PBEsol run on L10 CoPt (space group P4/mmm), (110) surface, 11.3 Å film finished: net spin moment = 1.13 Bohr magnetons per atom
PBE run on BiSbSe2Te, sheet finished: CBM depth below vacuum = 4.59 eV
MACE-MPA-0+D3(BJ) (machine-learned potential) run on alpha-silicon nitride (space group P31c), point defect S_N (site 4 of 4), site fraction 1/16 finished: ΔE_sub = 2.23 eV
PBE run on Y6Fe3Cu (space group P-3) finished: net spin moment = 0.10 Bohr magnetons per atom
PBEsol run on InPb4Te5 (space group I4/mmm), (100) surface, 9.0 Å film finished: N(E) within ~0.2 eV of EF = 0.119 states/eV per atom
r2SCAN run on intermetallic Hg₂PbSn (space group Cmmm) finished: N(E) within ~0.4 eV of EF = 0.408 states/eV per atom
PBEsol run on AuCuSn8 (space group C222) finished: unit-cell parameter a = 6.437 angstrom, unit cell dimension b = 11.61 angstrom, unit-cell edge length c = 6.452 angstrom
PBEsol run on Hf3Zr3N8 (space group R-3m) finished: calculated energy band gap = 0.62 eV
PBEsol run on yttrium aluminum indium nitride (YAlInN₃) (space group P3m1), (112̄0) facet, thickness t = 4.8 Å finished: ionization energy = 3.82 eV
PBE+D3(BJ) run on Al₂TeSe (space group R3m), atomically thin sheet, 2-layer-thick film finished: orientationally averaged effective hole mass (harmonic average) = 0.232 m₀
LDA run on boron nitride (BN) (space group Fmm2), atomically thin sheet, 4-layer-thick film finished: me* = 0.41 m₀
r2SCAN run on Ga₂In₆Te₇S (space group Amm2) finished: enthalpy of formation = -0.39 eV/atom
PW91 run on SrBaNaO₆Cl (space group F4̄3m) (remark: doubtful: it includes the strain energy of another functional's geometry) finished: ΔH_mix relative to NaSr₂O₆Cl (Fm3̄m) and NaBa₂O₆Cl (Fm3̄m) = 10.28 meV atom⁻¹
PBE run on Ni₂PAsS₂ (001) (space group P2₁), thickness t = 5.6 Å finished: average nearest-neighbor distance ⟨dNN⟩ = 2.235 angstrom, extent of the slab's atomic coordinates along the surface normal = 4.148 angstrom, shortest interatomic distance = 2.139 angstrom
MACE-MPA-0 (machine-learned potential) run on ScGaN2 (space group P4/mmm) finished: single-crystal elastic constant C44 = 120.2 GPa
PBE run on Ni2GeSi (space group Pmm2), (110) surface, 4.5 Å film finished: N(E) within ~0.2 eV of EF = 0.391 states/eV per atom
HSE06@PBE run on GeSiO4 (space group Pc) finished: calculated minimum direct band gap = 5.984 eV
PBE run on intermetallic CuAl₅ (100) (space group Cmmm), thickness t = 7.9 Å (remark: doubtful: it includes the strain energy of another functional's geometry) finished: surface energy = 0.97 J/m^2
r2SCAN run on intermetallic CoFe, (001)-oriented film, thickness ≈ 8 Å, indexed as {110} in the underlying cubic cell, Mn substituted for the outermost Fe finished: calculated energy band gap = 0.00 eV
PBEsol run on molybdenum monocarbide (MoC) (space group F4̄3m) finished: unit-cell parameter a = 4.640 angstrom, theoretical density = 7.178 g/cm3, average nearest-neighbor distance ⟨dNN⟩ = 2.009 angstrom, shortest interatomic distance = 2.009 angstrom [experiment: MoC (hexagonal): density 8.78 g/cm³]
vdW-DF run on Cd₃S₂Te (space group P3m1), point defect P_Te, -3% biaxial strain in the (0001) plane (indexed on the ordered cell), 1 in 4 (remark: doubtful: the moment doesn't fit the electron count, so bands are partly filled on this k-mesh) finished: net μ_spin per cell = 0.552 μ_B, max. atomic spin moment ms = 0.181 μ_B
PBEsol run on GeHfSn₂O₈ (space group P4̄m2) finished: atomic volume = 26.9 Å3/atom
LAK run on magnesium germanium nitride (MgGeN₂) (space group R3m), point defect Nᵢ⁰, 28-atom simulation cell, with respect to the elemental phases (remark: doubtful: it includes the strain energy of another functional's geometry) finished: formation energy E_f = 3.24 eV
vdW-DF-cx run on platinum digermanide (PtGe₂) (space group Pnnm), (110) facet, thickness t = 12.7 Å finished: work function = 4.43 eV
r2SCAN+rVV10 run on θ-alumina (100), thickness t = 17.4 Å finished: ionization energy = 7.21 eV
PBEsol run on intermetallic TaWMo (100) (space group Fmm2), thickness t = 7.9 Å finished: surface energy = 3.82 J/m^2
vdW-DF-C09 run on cubic barium stannate (space group Pm3̄m), point defect Rb_Ba, site fraction 1/7 (remark: doubtful: it includes the strain energy of another functional's geometry) finished: ΔE_sub = 4.68 eV
PBEsol run on Al₃P₂As (100) (space group I4̄m2), thickness t = 9.9 Å finished: CBM depth below vacuum = 4.70 eV
PBE run on Heusler MnNi2Ge (space group Fm-3m), (110) surface, 8.2 Å film finished: surface energy = 1.30 J/m^2
r2SCAN run on WSiC2 (space group R3m), Ga substituting for Si, 1 in 7 finished: N(E) within ~0.4 eV of EF = 0.337 states/eV per atom
PBE run on AlInNSb (space group R3m) finished: wavenumber of the lowest-lying optical phonon at the Brillouin zone centre (negative if imaginary) = 66.02 1/cm
PBEsol run on thorium germanate (ThGeO₄) (space group I4₁/amd), (100) facet, thickness t = 10.9 Å finished: CBM depth below vacuum = 3.40 eV